{"formula": "the aqueous cleavage of the Ti-N bond of Ti(OH)3-NHTi(OH)3 (a cluster model of the oxidised surface of a nitride of Ti) by H2SO4", "case": "3 further explicit waters, etchant at 1 mol/L, its parts already together, a path on which the metal first binds the new group", "xc": "ωB97M-V/SMD//B3LYP-D4", "remark": "this method missed its lab check; no saddle was found, so a constrained structure stands in for it; includes the metal's uptake of water; the metal may hold too few waters; forms with a further bridge, which can be much lower, were left out", "ΔE(TS3, Ti–N cleavage) relative to isolated reactants [kJ mol⁻¹]": -118.3}
{"formula": "hydroxylated α-cristobalite SiO₂(101) (single silanols, 4.9 OH/nm²)", "case": "Mg atom (in C6H18HfMgN3O; bonded to O and N, and to 2 O of the surface) of the adsorbed product of the step Mg-O-H* + Hf(NMe2)4 → Mg-O-Hf(NMe2)3* + HNMe2 (earlier: MgCp2 binds at O-H and loses Cp as CpH, then H2O replaces the grafted group's Cp with OH, releasing CpH), adsorbate coverage of 0.61 per nm²", "xc": "PBEsol ΔSCF on r2SCAN+rVV10 geometries", "remark": "not checked against measurements; the product may have lower forms", "core-level Mg 2p3/2 binding-energy shift (relative to Mg bonded to 10 C in gaseous MgCp2) [eV]": -0.94}
{"formula": "hexagonal SrZn₅", "sg": "No. 191", "xc": "DFT (r2SCAN)", "cell length a [Å]": 5.479, "cell length c [Å]": 4.201, "measured": "a = 5.549, c = 4.283 Å (D2d)"}
{"formula": "gas-phase dissociative ionization e⁻ + SiF2(OMe) → SiF(OMe) + F⁺ + 2 e⁻", "xc": "CCSD(T)//ωB97X-D3(BJ)", "remark": "not checked against measurements", "thermodynamic threshold (T = 0 K) [eV]": 21.80}
{"formula": "CoAl", "sg": "Pm-3m", "case": "S trapped at a vacancy of Co, S next to 8 Al and 6 Co, including the vacancy's formation, S taken from H2S with release of H2, removed Co referred to the pure element", "xc": "PBEsol on rescaled r2SCAN geometries", "remark": "not checked against measurements; run without spin, though r2SCAN would give the crystal moments", "energy of solution ΔE_sol (ZPE not included) [eV]": 2.99, "E_sol incl. r2SCAN ZPE [eV]": 2.89}
{"formula": "amorphous ZrSiO₄ network", "case": "reaction Zr-O + H2O → Zr-OH + H-O of one molecule with one Zr-O bond, encounter complex before reaction at one 2.07 Å bond selected for a low-lying TS, attacked Zr centre with 5 O ligands, departing O linked to 3 Zr at 99° and 155° to that bond", "xc": "r2SCAN+rVV10", "remark": "a learned potential made the glass; other bonds change too", "attacked-Zr Bader charge [e]": 2.66, "q_Bader(leaving O) [e]": -1.32, "Bader charge of the oxygen from the molecule [e]": -1.33, "transferred-H Bader charge [e]": 0.66}
{"formula": "CH₃C(CH₃)NCHCH* → CH₃CCH₃* + CHCHN* on Si-terminated NiSi₂(111)", "xc": "harmonic transition-state theory on optB88-vdW//rev-vdW-DF2", "remark": "the same calculation in rev-vdW-DF2 missed its lab check on barriers", "log10 of the forward rate constant in s⁻¹ at 200 °C": 8.2, "log10 of the forward rate constant in s⁻¹ at 300 °C": 9.2, "log10 of the forward rate constant in s⁻¹ at 400 °C": 10.0, "log10 of the site-normalized backward rate constant in s⁻¹ at unit coverages, 300 °C": 10.7}
{"formula": "an isolated pair of neutral H and Sn atoms", "case": "lowest electronic state found, relative to the separate atoms", "xc": "scalar-relativistic MP2", "remark": "not checked against measurements", "potential energy of interaction with the atoms 0.6 Å apart [eV]": 67.03, "potential energy of interaction with the atoms 0.7 Å apart [eV]": 40.87, "potential energy of interaction with the atoms 0.8 Å apart [eV]": 25.56, "potential energy of interaction with the atoms 0.9 Å apart [eV]": 15.56, "potential energy of interaction with the atoms 1 Å apart [eV]": 8.980, "potential energy of interaction with the atoms 1.1 Å apart [eV]": 4.634}
{"formula": "bare α-Al2O3(0001)", "case": "P atom (bonded to 3 O of the surface) of reacted PCl3 (split into P (on O) and 3 × Cl (on Al)), coverage 0.73 per nm²", "xc": "r2SCAN on r2SCAN+rVV10 geometries", "remark": "other products may be lower", "ground-state QTAIM charge of P [e]": 2.22, "Bader charge of P with the core hole (hole charge included) [e]": 2.04, "adsorbate Bader electron gain in the core-hole state (overstates charge transfer)": 0.96}
{"formula": "CH₃ adsorbate on the silicon-terminated (111) face of TiSi₂ in the C54 structure", "xc": "detailed balance with unit sticking on RPBE//rev-vdW-DF2", "remark": "the same calculation in rev-vdW-DF2 missed its lab check on binding energies", "log10 k_des (s⁻¹) at 200 °C": -0.6, "log10 k_des (s⁻¹) at 300 °C": 2.3, "log10 k_des (s⁻¹) at 400 °C": 4.4}
{"formula": "clean (100)-oriented TiN surface", "case": "reaction Ru(dmbd)(CO)3 → Ru(dmbd)(CO)2* + CO* (Ru(dmbd)(CO)3 = tricarbonyl(2,3-dimethylbutadiene)ruthenium) at a full inhibitor layer of acetylacetone (enol) (bound by Hacac → C5H7O2* + ½ H2; 3.4 per nm²), surface cell area 1.78 nm²", "xc": "optB88-vdW//r2SCAN+rVV10", "remark": "not checked against measurements; from a constrained structure, not a true saddle; its electronic state is in doubt", "activation energy Ea referenced to the adsorbed state [eV]": 3.85}
{"formula": "hexagonal MoP", "sg": "No. 187", "case": "free-standing (0001) nanofilm (thickness 0.8 nm), 5 atomic planes, both outermost planes P, [11̄00] transport at 300 K", "xc": "RPBE on rescaled r2SCAN geometries", "remark": "not checked against measurements", "conductance per unit width in the ballistic limit [G₀/nm]": 8.19, "ballistic conductance per unit cross-sectional area [×10¹⁵ S/m²]": 0.793, "(G_bal/A)/(G_bal/A)_bulk": 1.33, "CRTA conductivity divided by the bulk value at identical τ": 0.586}
{"formula": "N on O's site in amorphous In-Zn oxide (In:Zn = 1:2)", "case": "at an O site originally bonded to Zn at 1.92 Å, Zn at 1.99 Å, Zn at 2.08 Å, In at 2.10 Å", "xc": "DD-PBE0", "remark": "a learned potential made the glass; not checked against measurements, and a related check on crystals missed; one site in one model", "reaction energy for filling the oxygen vacancy with ½N₂ (charge state 0 → -1, Fermi level at the CBM, negative if favorable) [eV]": 0.89, "reaction energy for filling the oxygen vacancy with ½N₂ (charge state +2 → -1, Fermi level at the CBM, negative if favorable) [eV]": 0.61}
{"formula": "gas-phase dissociation ZnMe(NC4H8)⁺ → ZnMe + NC4H8⁺ (rearranged)", "case": "ligand: pyrrolidino", "xc": "ωB97M-V//ωB97X-D3(BJ)", "remark": "not checked against measurements", "dissociation energy (T = 0 K) [eV]": 1.06}
{"formula": "SiF₄(a) → SiF₃(a) + F(a) on the Ru(0001) facet", "xc": "RPBE//rev-vdW-DF2", "remark": "not checked against measurements", "surface reaction energy ΔE, each adsorbate in its own cell [eV]": 0.51}
{"formula": "Cu cluster with 4 atoms on a free-standing MoS₂ single layer containing V_S at one in 16 top S sites", "case": "prior to any reaction with the substrate", "xc": "r2SCAN+rVV10", "remark": "this method missed its lab check; the flat form isn't level", "energy of the heaped or upright form less the flat-lying form [eV]": -0.62}